First-principles data

crystal; symmetry; functional; result
rhombohedral Nb1 V2 W2; R-3m; r2SCAN; "Nb-site V_zz 0.46 ×10²¹ V/m²; EFG asymmetry (Nb) 0.00; size of the Nb NMR quadrupolar coupling C_Q 3.57 MHz; max. NQR freq. (Nb) 0.596 MHz; V-site V_zz 0.83 ×10²¹ V/m²; EFG asymmetry (V) 0.00"
hexagonal P3 Ti3 V2; P6_3/mcm; r2SCAN; "Ti-site V_zz -2.38 ×10²¹ V/m²; EFG asymmetry (Ti) 0.43; size of the Ti NMR quadrupolar coupling C_Q 14.2 MHz; max. NQR freq. (Ti) 2.99 MHz; V-site V_zz -2.11 ×10²¹ V/m²; EFG asymmetry (V) 0.00"
Rb3AsF6; R3; r2SCAN; "As-site V_zz -13.4 ×10²¹ V/m²; EFG asymmetry (As) 0.00; size of the As NMR quadrupolar coupling C_Q 101 MHz; max. NQR freq. (As) 50.4 MHz"
monoclinic C2H3KS3; P2_1/c; r2SCAN+rVV10; "K-site V_zz 0.92 ×10²¹ V/m²; EFG asymmetry (K) 0.20; size of the K NMR quadrupolar coupling C_Q 1.34 MHz; max. NQR freq. (K) 0.675 MHz"
Y2NiRh4As3; P-4m2; r2SCAN; "Y-site V_zz -1.95 ×10²¹ V/m²; EFG asymmetry (Y) 0.09; Ni-site V_zz 0.26 ×10²¹ V/m²; EFG asymmetry (Ni) 0.00; size of the Ni NMR quadrupolar coupling C_Q 1.00 MHz; max. NQR freq. (Ni) 0.500 MHz"
Bi2ZnTiO6; Amm2; r2SCAN; "Bi-site V_zz -57.4 ×10²¹ V/m²; EFG asymmetry (Bi) 0.42; size of the Bi NMR quadrupolar coupling C_Q 586 MHz; max. NQR freq. (Bi) 96.3 MHz; Zn-site V_zz 6.22 ×10²¹ V/m²; EFG asymmetry (Zn) 0.85"
La4AgSiN; Cmcm; r2SCAN; "Ag-site V_zz 21.5 ×10²¹ V/m²; EFG asymmetry (Ag) 0.04; Si-site V_zz -1.33 ×10²¹ V/m²; EFG asymmetry (Si) 0.21; N-site V_zz 2.43 ×10²¹ V/m²; EFG asymmetry (N) 0.02"
rhombohedral Bi4 La8 Sn1 Te3; R-3m; r2SCAN+rVV10; "Sn-site V_zz -1.43 ×10²¹ V/m²; EFG asymmetry (Sn) 0.00; Te-site V_zz 2.93 ×10²¹ V/m²; EFG asymmetry (Te) 0.09"
rhombohedral Pt2 Ta3 Ti3; R32; r2SCAN; "Ti-site V_zz 1.49 ×10²¹ V/m²; EFG asymmetry (Ti) 0.16; size of the Ti NMR quadrupolar coupling C_Q 8.89 MHz; max. NQR freq. (Ti) 1.90 MHz; Ta-site V_zz 24.5 ×10²¹ V/m²; EFG asymmetry (Ta) 0.03"
tetragonal As1 Bi1 Ti2 Zr2; I4mm; r2SCAN; "Ti-site V_zz -3.30 ×10²¹ V/m²; EFG asymmetry (Ti) 0.29; size of the Ti NMR quadrupolar coupling C_Q 19.7 MHz; max. NQR freq. (Ti) 4.19 MHz; Bi-site V_zz 12.9 ×10²¹ V/m²; EFG asymmetry (Bi) 0.03"
RbAg2VO4; I-42m; r2SCAN; "Rb-site V_zz -1.22 ×10²¹ V/m²; EFG asymmetry (Rb) 0.00; size of the Rb NMR quadrupolar coupling C_Q 3.92 MHz; max. NQR freq. (Rb) 1.96 MHz; Ag-site V_zz 11.0 ×10²¹ V/m²; EFG asymmetry (Ag) 0.00"
orthorhombic Rh1 Zn1 Zr2; Amm2; r2SCAN; "Rh-site V_zz 5.74 ×10²¹ V/m²; EFG asymmetry (Rh) 0.79; Zn-site V_zz 4.37 ×10²¹ V/m²; EFG asymmetry (Zn) 0.36; size of the Zn NMR quadrupolar coupling C_Q 12.9 MHz; max. NQR freq. (Zn) 3.77 MHz"
tetragonal La1 Sn1 Ti1; P4/nmm; r2SCAN; "La-site V_zz -1.60 ×10²¹ V/m²; EFG asymmetry (La) 0.00; size of the La NMR quadrupolar coupling C_Q 7.97 MHz; max. NQR freq. (La) 1.71 MHz; Ti-site V_zz 0.99 ×10²¹ V/m²; EFG asymmetry (Ti) 0.29"
monoclinic As1 Se2; C2/m; r2SCAN+rVV10; "As-site V_zz -11.7 ×10²¹ V/m²; EFG asymmetry (As) 0.11; size of the As NMR quadrupolar coupling C_Q 87.8 MHz; max. NQR freq. (As) 44.0 MHz"
rhombohedral C8H24As6BiN2RbS12; R-3; r2SCAN+rVV10; "N-site V_zz -0.45 ×10²¹ V/m²; EFG asymmetry (N) 0.00; size of the N NMR quadrupolar coupling C_Q 0.221 MHz; max. NQR freq. (N) 0.166 MHz"
KThP3O10; P212121; r2SCAN; "K-site V_zz -1.83 ×10²¹ V/m²; EFG asymmetry (K) 0.69; size of the K NMR quadrupolar coupling C_Q 2.67 MHz; max. NQR freq. (K) 1.44 MHz; Th-site V_zz -21.1 ×10²¹ V/m²; EFG asymmetry (Th) 0.96"
orthorhombic N1 S3 Tb3; Pnma; r2SCAN; "N-site V_zz 1.10 ×10²¹ V/m²; EFG asymmetry (N) 0.78; size of the N NMR quadrupolar coupling C_Q 0.544 MHz; max. NQR freq. (N) 0.514 MHz"
tetragonal Fe2 Ge1 La1 P1; I4mm; r2SCAN; "La-site V_zz -5.04 ×10²¹ V/m²; EFG asymmetry (La) 0.15; size of the La NMR quadrupolar coupling C_Q 25.1 MHz; max. NQR freq. (La) 5.37 MHz; Fe-site V_zz -0.94 ×10²¹ V/m²; EFG asymmetry (Fe) 0.08"
cubic B6 Cs2 H6; Fm-3m; r2SCAN; "Cs-site V_zz 0.00 ×10²¹ V/m²; B-site V_zz -0.45 ×10²¹ V/m²; EFG asymmetry (B) 0.00; size of the B NMR quadrupolar coupling C_Q 0.439 MHz; max. NQR freq. (B) 0.220 MHz; H-site V_zz 1.94 ×10²¹ V/m²"
rhombohedral O6 Pd1 Sr4; R-3c; r2SCAN; "O-site V_zz 12.9 ×10²¹ V/m²; EFG asymmetry (O) 0.15; size of the O NMR quadrupolar coupling C_Q 7.96 MHz; max. NQR freq. (O) 2.38 MHz"
tetragonal Ag1 Au1 In2 Se4; I-42m; r2SCAN+rVV10; "Se-site V_zz -16.1 ×10²¹ V/m²; EFG asymmetry (Se) 0.50"
monoclinic Cs1 F1 S2 Th1; P2_1/m; r2SCAN+rVV10; "Cs-site V_zz -2.09 ×10²¹ V/m²; EFG asymmetry (Cs) 0.09; size of the Cs NMR quadrupolar coupling C_Q 0.174 MHz; max. NQR freq. (Cs) 0.037 MHz; Th-site V_zz 20.6 ×10²¹ V/m²; EFG asymmetry (Th) 0.33"
cubic Cu1 In1 Mn4 Se8; F-43m; r2SCAN; "Cu-site V_zz 0.00 ×10²¹ V/m²; In-site V_zz 0.00 ×10²¹ V/m²; Mn-site V_zz 0.09 ×10²¹ V/m²; EFG asymmetry (Mn) 0.00; size of the Mn NMR quadrupolar coupling C_Q 0.727 MHz; max. NQR freq. (Mn) 0.218 MHz"
Nb6MnRh; I4/mmm; r2SCAN; "Mn-site V_zz -4.85 ×10²¹ V/m²; EFG asymmetry (Mn) 0.00; size of the Mn NMR quadrupolar coupling C_Q 38.7 MHz; max. NQR freq. (Mn) 11.6 MHz; Rh-site V_zz -4.16 ×10²¹ V/m²; EFG asymmetry (Rh) 0.00"
Cd2AuGaTe4; I-42m; r2SCAN+rVV10; "Te-site V_zz 20.0 ×10²¹ V/m²; EFG asymmetry (Te) 0.14"
orthorhombic Ir1 Rh1 Ti6; Cmmm; r2SCAN; "Rh-site V_zz 9.78 ×10²¹ V/m²; EFG asymmetry (Rh) 0.17"
cubic Br6 Cl2 Mn1 Na6; Fm-3m; r2SCAN+U+rVV10; "Na-site V_zz -0.187 ×10²¹ V/m²; EFG asymmetry (Na) 0.52; size of the Na NMR quadrupolar coupling C_Q 0.471 MHz; max. NQR freq. (Na) 0.246 MHz; Mn-site V_zz 0.00 ×10²¹ V/m²; Br-site V_zz 6.96 ×10²¹ V/m²"
Y6SbP3Se2; C2/m; r2SCAN; "Sb-site V_zz 1.37 ×10²¹ V/m²; EFG asymmetry (Sb) 0.03; size of the Sb NMR quadrupolar coupling C_Q 18.0 MHz; max. NQR freq. (Sb) 5.39 MHz; Se-site V_zz -1.60 ×10²¹ V/m²; EFG asymmetry (Se) 0.80"
monoclinic Ag2 Cu3 Pd4; C2/m; r2SCAN; "Ag-site V_zz 2.18 ×10²¹ V/m²; EFG asymmetry (Ag) 0.97"
tetragonal Rh2 Si1 Ta1; I4/mmm; r2SCAN; "Rh-site V_zz 1.14 ×10²¹ V/m²; EFG asymmetry (Rh) 0.00; Ta-site V_zz -0.85 ×10²¹ V/m²; EFG asymmetry (Ta) 0.00; size of the Ta NMR quadrupolar coupling C_Q 65.2 MHz; max. NQR freq. (Ta) 14.0 MHz"
SbSeF; P3m1; r2SCAN+rVV10; "Sb-site V_zz -14.8 ×10²¹ V/m²; EFG asymmetry (Sb) 0.00; size of the Sb NMR quadrupolar coupling C_Q 195 MHz; max. NQR freq. (Sb) 58.5 MHz; Se-site V_zz -9.80 ×10²¹ V/m²; EFG asymmetry (Se) 0.00"
orthorhombic C1 Co2 Ga1 Sr2; Immm; r2SCAN; "Sr-site V_zz 6.66 ×10²¹ V/m²; EFG asymmetry (Sr) 0.57; size of the Sr NMR quadrupolar coupling C_Q 49.2 MHz; max. NQR freq. (Sr) 7.97 MHz; Co-site V_zz 4.98 ×10²¹ V/m²; EFG asymmetry (Co) 0.38"